With r2SCAN, we obtain for a dilute Ti solute in Zr2Co3Ga [No. 194] a solution enthalpy ΔH_sol of titanium of -0.37 eV, a solution energy of Ti at the solubility limit of 0.46 eV and a ΔV per Ti atom of -4.6 Å^3. With r2SCAN, we obtain for a dilute Ti solute in YZr4N6 [No. 63] a solution enthalpy ΔH_sol of titanium of -2.51 eV, a solution energy of Ti at the solubility limit of 0.35 eV and a ΔV per Ti atom of -4.9 Å^3. With r2SCAN, we obtain for a dilute Ti solute in AlHf4N3 [No. 194] a solution enthalpy ΔH_sol of titanium of -0.51 eV, a solution energy of Ti at the solubility limit of 0.10 eV and a ΔV per Ti atom of -3.8 Å^3.